First-principles data

compound & case & method & remark & result \\
\hline
the gas-phase dissociative electron attachment e⁻ + ZnH(OEt) → Zn(OEt)⁻ + H & - & B2GP-PLYP-D3(BJ)//ωB97X-D3(BJ) & not checked against measurements & thermochemical threshold energy at 0 K 1.71 eV \\
parallel bilayer of BN midway between Ab Bc and Ab Ca stacking & under a normal load of 0.5 GPa, stacking sequence read from the bottom, uppercase = anion & optB86b-vdW & not checked against measurements; sensitive to the choice of valence shells & energy (enthalpy) relative to Ab Bc stacking 5.07 meV per unit cell; interlayer spacing between the facing atomic planes 3.260 Å \\
germanium–hydrogen bond cleavage by HF in aqueous media for germanium modeled as a GeH(GeH3)2–H cluster & 6 extra explicit H2O, [etchant] = 1 M, direct route, no adduct & ωB97M-V/C-PCM//B3LYP-D4 & this method missed its lab check & Gibbs energy of the reactant complex relative to the separated reactants (25 °C) 45.9 kJ/mol; Gibbs energy of the transition state relative to the separated reactants (Ge-F forms, Ge-H breaks and H transfer, 25 °C) 152.3 kJ/mol; Gibbs energy of the product complex relative to the separated reactants (25 °C) 43.6 kJ/mol \\
amorphous hydrogenated carbon (a-C:H) containing 36 at.% hydrogen (C96H54 model) & one CO2 molecule, at the diffusion bottleneck of one model cell, within a ring of 21 carbon atoms, centred 1.52 Å from the nearest atom of the undistorted glass, with a closest contact of 1.83 Å between O and H & transition-state theory on r²SCAN+rVV10 & not checked against measurements; the glass is a bond-switching model; for the intact gas, which may also react with the glass; uncertain by an order of magnitude or more; a real film may be far more permeable & log10 of the permeability in mol/(m s Pa) (that cell's, dilute gas, 200 °C) -37.2; log10 of the permeability in mol/(m s Pa) (that cell's, dilute gas, 400 °C) -30.7 \\
gas-phase abstraction reaction of HfI4 with SiH3 to give HfI3 and SiH3I & - & r²SCAN-D4//ωB97X-D3(BJ) & the same calculation in ωB97M-V missed its lab check on transition metals' reaction enthalpies; strong spin-orbit coupling is left out & reaction enthalpy at 298 K 47.6 kJ/mol \\
hydroxylated α-Al2O3(0001), with 15.3 bridging OH per nm² & C atom (bonded to 2 H, C and In; one of 3 alike) of intact adsorbed InEt3, coverage 0.73 per nm² & PBEsol ΔSCF on r²SCAN+rVV10 geometries & not checked against measurements & core-level C 1s binding-energy shift (relative to C bonded to 2 H, C and In in gaseous InEt3) -1.37 eV \\
pristine Ru(0001) & N atom (in C4H12N2Ti; bonded to 2 C and Ti, and to Ru of the surface) of the adsorbed product of the step Ti(NMe2)3* → Ti(NMe2)2* + NMe2* (earlier: Ti(NMe2)4 dissociates at its bond to NMe2), adsorbate coverage of 0.99 per nm² & r²SCAN ΔSCF on r²SCAN+rVV10 geometries & not checked against measurements; the product may have lower forms & core-level N 1s binding-energy shift (relative to N bonded to 2 C and Ti in gaseous Ti(NMe2)4, after adding the adsorbate-free surface's work function) 0.56 eV; initial-state part of the N 1s shift (relative to N bonded to 2 C and Ti in gaseous Ti(NMe2)4, after adding the adsorbate-free surface's work function) 2.72 eV; final-state (screening) part of the N 1s shift (relative to N bonded to 2 C and Ti in gaseous Ti(NMe2)4, after adding the adsorbate-free surface's work function) -2.16 eV \\
amorphous indium zinc oxide with an atomic In:Zn ratio of 1:2 & In atom (bonded to 6 O at 2.13 to 2.34 Å), melt-quench model no. 1, without defects & r²SCAN & such values missed their lab check, which had only other elements; a learned potential made the glass & quadrupole coupling C_Q of ¹¹⁵In -78 MHz; field-gradient asymmetry η 0.20 \\
CH3CO adsorbed on Ir(111) & - & rev-vdW-DF2 & - & shortest bond from adsorbate C to surface Ir 1.98 Å; shortest bond from adsorbate O to surface Ir 2.14 Å; C-H bond length within the adsorbate 1.10 Å; C-C bond length within the adsorbate 1.50 Å; C-O bond length within the adsorbate 1.27 Å \\
post-reaction complex of the ligand exchange InCl3 + AlI3 → InCl2I + AlClI2 in the gas phase & spin multiplicity 1 & ωB97M-V//ωB97X-D3(BJ) & not checked against measurements & enthalpy at 298 K relative to the separated reactants -172.4 kJ/mol \\
dissociative electron ionisation of an isolated RhFCl molecule giving neutral RhF, Cl⁺ and 2 outgoing electrons & - & B2GP-PLYP-D3(BJ)//ωB97X-D3(BJ) & not checked against measurements & thermochemical threshold energy at 0 K 16.35 eV \\
RP-phase Ca3Zr2O7 & (001) film at -2% biaxial strain, space group Cmc21, the ideal Ruddlesden-Popper cell's axes a ≤ b, single domain at 0 K and fixed strain & r²SCAN+rVV10 with PBEsol's Born charges and ε∞ & not checked against measurements & permittivity between fields of ±1 MV/cm (normal to the film) 26.7; polarization induced by 1 MV/cm (normal to the film) 2.27 μC/cm²; energy density stored at 1 MV/cm (normal to the film) 1.13 J/cm³ \\
a-SiO2 (1 OH : 6 Si) with a single Cu interstitial & charge state 0, averaged over the lowest-energy site in each cell & r²SCAN+rVV10 on r²SCAN geometries & not checked against measurements; the glass is a bond-switching model & solution energy (against bulk Cu) 2.64 eV; solution energy (against a free Cu atom) -1.49 eV \\
low-density non-crystalline InGaZnO4 (mass density 5.24 g/cm³) & O atom (bonded to 2 In and 1 Zn; 3.99 Å from the defect) at interstitial H (charge +1; as a hydroxyl; nearest metals Ga at 2.3 Å, Zn at 2.6 Å, Zn at 2.8 Å, Ga at 3.3 Å and In at 3.5 Å) & r²SCAN & not checked against measurements; a learned potential made the glass; without the cell's charged background, about 0.2 eV higher per unit of positive charge; with the core hole its sign may differ & initial-state O 1s binding-energy shift (relative to its element's mean in the defect-free film) -0.38 eV; initial-state O 1s binding-energy shift (relative to the same atom without the defect) 0.08 eV \\
amorphous gallium zinc oxide with an atomic Ga:Zn ratio of 2:1 & O atom (of a hydroxyl; neighbours Ga at 2.10 Å (which has 5 O), Ga at 2.10 Å (3 O), Ga at 2.13 Å (5 O); H at 1.010 Å; 1.01 Å from the defect) at interstitial H (charge -1; as a hydroxyl; nearest metals Ga at 2.4 Å, Ga at 2.4 Å, Ga at 2.5 Å, Ga at 2.5 Å and Ga at 2.6 Å) & HSE06 on r²SCAN geometries & such values missed their lab check; a learned potential made the glass; metals trap two of the electrons, and in HSE06 such forms are almost never as stable as charge +1 & quadrupole coupling C_Q of ¹⁷O -2.81 MHz; field-gradient asymmetry η 0.66 \\
gas-phase dissociative ionization e⁻ + B(OMe)3 → B(OMe)2 + OCH3⁺ (rearranged) + 2 e⁻ & - & CCSD(T)//ωB97X-D3(BJ) & not checked against measurements & thermochemical threshold energy at 0 K 12.97 eV \\
TiN & In_Ti-v_Ti complex, at the lowest point of the migration energy curve & RPBE & a rival form or path lies close; not checked against measurements & relaxation volume 4.4 Å³ \\
adsorbate-free β-Mo2N(001) & etch step HBr(g) → Br (on 2 Mo) + H (on 1 N) (HBr splitting its H-Br bond, starting over Mo and N), 1.44 nm² surface cell & RPBE//r²SCAN+rVV10 & not checked against measurements; its electronic state is in doubt; r2SCAN+rVV10's magnetism here may be an artefact; the surface is metastable, as it has a lower form & adsorption energy before reaction (negative if bound) 0.07 eV; reaction energy (from the separated reactants to the product) -1.19 eV \\
4H-SiC & Ir_C, 4H structure, k site of the C sublattice, defect charge +1, 1e20 defects per cm³, BTE-RTA at 300 K, phonon-carrier scattering excluded & PBEsol (partly with r²SCAN force constants) + T-matrix and Boltzmann transport & the same calculation in r2SCAN missed its lab check on dopants that give free carriers; the defect's scattering is probably a little low; from a small supercell, whose images affect the defect strongly & phonon frequency (below which 50% of the heat is carried) 5.6 THz; phonon mean free path (below which 50% of the heat is carried) 140 nm \\
Cu2O(100) with 5.6 bridging OH per nm² (a model of copper's native oxide) & reaction H2 → H* + H*, 1.43 nm² cell & r²SCAN+rVV10 & - & H-O distance at the transition state (a bond that the reaction forms) 1.11 Å; H-Cu distance at the transition state (a bond that the reaction forms) 1.53 Å; H-H distance at the transition state (a bond that the reaction breaks) 1.19 Å; lower bound on the transition state's imaginary frequency 209 cm-1 \\
lanthanum-doped wurtzite ZnO (12.5% of the cation sites) with 6.25% compensating cation vacancies & cell and ions relaxed to zero stress, single Zn39La6O48 SQS cell & GGA-PBEsol & the same calculation in r2SCAN+rVV10 missed its lab check & optical permittivity perpendicular to c 4.71; optical permittivity along c 4.80 \\
amorphous HfO2 with 6.7 OH per nm² & reaction O-H* + Hf(MeCp)2Me2 → O-Hf(MeCp)2Me* + CH4 (Hf(MeCp)2Me2 = dimethylbis(methylcyclopentadienyl)hafnium) at a full inhibitor layer of acetic acid (bound by AcOH + OH* → C2H3O2* + H2O; 6.7 per nm²), less one molecule per cell,, 1.19 nm² cell, gas at 10 Pa & transition-state theory on ωB97M-V//r²SCAN+rVV10 & not checked against measurements; a surface atom is drawn up, over an unknown barrier; an unconfirmed saddle; one patch of a glass that a learned potential made; with estimated vibrations & Arrhenius activation energy of the reaction from the adsorbed state (250 °C) 1.48 eV; log10 of the rate constant of the reaction from the adsorbed state in s⁻¹ (250 °C) -1.9; log10 of the reverse rate constant in s⁻¹ (250 °C) -12.0; log10 of the reaction probability per collision (250 °C) -12.2 \\
elementary step *BBr → *B + *Br on W(110) & - & harmonic transition-state theory on RPBE//rev-vdW-DF2 & - & log10 of the forward rate constant in s⁻¹ (200 °C) 7.7; log10 of the forward rate constant in s⁻¹ (300 °C) 8.5; log10 of the forward rate constant in s⁻¹ (400 °C) 9.0; log10 of the backward rate constant in s⁻¹ (300 °C, per site at unit coverages) 4.5 \\
Si-O scission by OH⁻ (aqueous, HSQ cluster model SiH(OH)2-OSiH3) & 3 added explicit waters, c(etchant) = 1 mol/L, along the associative path & PBE0-D3(BJ)/SMD//B3LYP-D4 & this method missed its lab check & Gibbs energy barrier at 25 °C (largest rise from the reactants or any minimum reached first) 56.2 kJ/mol; log10 of the Eyring rate per bond in s⁻¹ (25 °C, 1 mol/L of etchant) 3.0 \\